Simulation summary

rev-vdW-DF2 on r²SCAN+rVV10 geometries run on a-Ga2O3, one Kr atom, min.-energy site, 1 cell, d(center–nearest atom) = 2.22 Å in pristine glass, min. contact d(Kr···O) = 2.75 Å (remark: not checked against measurements; a learned potential made the glass) finished: incorporation energy relative to the isolated gas species (negative if bound) = 1.72 eV
RPBE on rescaled r²SCAN geometries run on niobium disilicide (P6_222), H in an interstitial position, lowest-energy site, H coordinated by 2 Si and 2 Nb, relative to gas-phase H2 (remark: not checked against measurements) finished: energy of solution ΔE_sol (ZPE not included) = 0.89 eV, energy of dissolution (r2SCAN ZPVE included) = 0.96 eV
RPBE on rescaled r²SCAN geometries run on titanium monocarbide (Fm-3m), nitrogen trapped by the carbon vacancy, N coordinated by 6 Ti, vacancy formation energy included, N referenced to N2 gas and removed C to elemental C (remark: not checked against measurements) finished: energy of solution ΔE_sol (ZPE not included) = -1.64 eV, energy of dissolution (r2SCAN ZPVE included) = -1.62 eV
optB86b-vdW on r²SCAN geometries run on tungsten semicarbide (P-31m), Li replacing W (remark: not checked against measurements) finished: solution energy of Li relative to bulk Li and bulk W = -0.02 eV
RPBE on rescaled r²SCAN geometries run on titanium trialuminide (I4/mmm), phosphorus trapped by the titanium vacancy, P with 3 Ti and 9 Al neighbors, one Al leaving its site to form the antisite Al_Ti, incl. vacancy formation, μ_P from P2(g), μ_Ti from pure Ti (remark: not checked against measurements) finished: energy of solution ΔE_sol (ZPE not included) = 1.08 eV, energy of dissolution (r2SCAN ZPVE included) = 1.10 eV
DD-PBE0 on r²SCAN geometries run on an extra Rb atom in porous organosilicate glass (SiCOH) with two methyl groups to three Si, charge +1, Fermi level at mid-gap, mean over cells' lowest sites (remark: not checked against measurements; the glass is a bond-switching model) finished: solution energy (atomic Rb reference) = -3.29 eV
r²SCAN+rVV10 on rescaled r²SCAN geometries run on tantalum disilicide (P6_222), S in an interstitial position, minimum-energy position, for H2S decomposing to dissolved S and free H2 (remark: not checked against measurements) finished: energy of solution ΔE_sol (ZPE not included) = 5.28 eV, energy of dissolution (r2SCAN ZPVE included) = 5.20 eV
PBEsol on r²SCAN geometries run on In interstitial in a-Ta2N, geometry-optimized from the largest cavities, site average (remark: not checked against measurements; a learned potential made the glass) finished: E_sol vs. bulk In = 1.27 eV
PBEsol on r²SCAN geometries run on sp²-bonded a-BN with one extra Ir atom, net charge 0, mean of per-cell minimum-energy sites (remark: not checked against measurements; the glass is a bond-switching model; the guest binds to a flaw of the glass in some cells; the glass settled further in some cells) finished: E_sol vs. bulk Ir = 2.42 eV, solution energy (atomic Ir reference) = -5.95 eV
DFT (r2SCAN) run on RuTi (Pm-3m), Si replacing Ti, Δμi ≤ 0 and vacancy E_f ≥ 0 as the only bounds on the rich limits, no limits from other compounds (remark: not checked against measurements) finished: dissolution energy of Si from bulk Si (Ru-rich) = -1.86 eV, dissolution energy of Si from bulk Si (Ti-rich) = -0.16 eV
DFT (r2SCAN) run on tantalum hemicarbide (P-3m1), N in an interstitial position, lowest-energy site, N coordinated by 6 Ta and 2 C, relative to gas-phase N2 (remark: not checked against measurements) finished: energy of solution ΔE_sol (ZPE not included) = -1.17 eV, zero-point-corrected energy of solution ΔE_sol = -1.14 eV
RPBE on r²SCAN geometries run on hafnium monocarbide (Fm-3m), Pt in an interstitial position (remark: not checked against measurements; it pushes an atom of C off its site) finished: Pt defect formation energy (reference: elemental bulk Pt) = 6.66 eV
HSE06 on r²SCAN geometries run on Ir interstitial in a-LaAlO3, in charge state +1, EF = (E_VBM + E_CBM)/2, averaged over the most favourable site per cell (remark: not checked against measurements; a learned potential made the glass) finished: solution energy (atomic Ir reference) = -3.87 eV
DFT (r2SCAN) run on tantalum monocarbide (Fm-3m), Ir replacing C, Δμi ≤ 0 and vacancy E_f ≥ 0 as the only bounds on the rich limits, no limits from other compounds (remark: not checked against measurements) finished: dissolution energy of Ir from bulk Ir (Ta-rich) = 4.30 eV, dissolution energy of Ir from bulk Ir (C-rich) = 4.93 eV
DD-PBE0 on r²SCAN geometries run on Mo interstitial in a-Y2Si2O7, in charge state +2, EF = (E_VBM + E_CBM)/2, averaged over the most favourable site per cell (remark: not checked against measurements; a learned potential made the glass) finished: solution energy (atomic Mo reference) = -3.79 eV
PBEsol on r²SCAN geometries run on dinickel silicide (Pnma), Be replacing Ni, most favorable crystallographically distinct site, rich conditions limited only by the pure elements or spontaneous vacancies, no other intermetallics or compounds included (remark: not checked against measurements) finished: dissolution energy of Be from bulk Be (Ni-rich) = 0.78 eV, dissolution energy of Be from bulk Be (Si-rich) = -0.15 eV
PBEsol on r²SCAN geometries run on diniobium nitride (P-31m), Zn in an interstitial position (remark: not checked against measurements; it pushes an atom of N off its site) finished: Zn defect formation energy (reference: elemental bulk Zn) = 4.69 eV
DFT (r2SCAN) run on tantalum diboride (P6/mmm), Pt in an interstitial position (remark: not checked against measurements; the ideal crystal is unstable in this method; it pushes an atom of B off its site) finished: Pt defect formation energy (reference: elemental bulk Pt) = 6.47 eV
RPBE on rescaled r²SCAN geometries run on gold (Fm-3m), one nitrogen atom captured by a single vacancy, N neighboring 3 Au, incl. vacancy formation, μ_N from N2(g) (remark: not checked against measurements) finished: energy of solution ΔE_sol (ZPE not included) = 4.25 eV, energy of dissolution (r2SCAN ZPVE included) = 4.25 eV
RPBE on rescaled r²SCAN geometries run on HfN (Fm-3m), interstitial Ar, most stable site, Ar takes a site of N and pushes that atom out, Ar next to 4 N and 6 Hf, host N displaced off the lattice sites, Ar taken from Ar gas (remark: not checked against measurements; the small cell strains the interstitial, raising its energy) finished: energy of solution ΔE_sol (ZPE not included) = 13.66 eV, energy of dissolution (r2SCAN ZPVE included) = 13.72 eV
r²SCAN+rVV10 on rescaled r²SCAN geometries run on Ta2AlC (P6_3/mmc), boron trapped by the aluminum vacancy, B uptake from B2H6 with H2 evolution, at a site bordered by 4 Al and 6 Ta, counting the cost of creating the vacancy by moving one Al to its elemental phase (remark: not checked against measurements) finished: energy of solution ΔE_sol (ZPE not included) = 2.60 eV, energy of dissolution (r2SCAN ZPVE included) = 2.21 eV
PBEsol on rescaled r²SCAN geometries run on platinum dialuminide (Fm-3m), boron trapped by the aluminum vacancy, B adjacent to 3 Pt and 3 Al, including the cost of creating the vacancy, alpha-rhombohedral boron as B source, elemental reservoir for the removed Al (remark: not checked against measurements) finished: energy of solution ΔE_sol (ZPE not included) = 2.73 eV
PBEsol on r²SCAN geometries run on NbAl3 (I4/mmm), Zr on Nb's site (remark: not checked against measurements) finished: solution energy of Zr relative to bulk Zr and bulk Nb = -0.04 eV
DFT (r2SCAN) run on B interstitial in a-Ta4N, geometry-optimized from the largest cavities, site average (remark: not checked against measurements; a learned potential made the glass) finished: E_sol vs. bulk B = -1.29 eV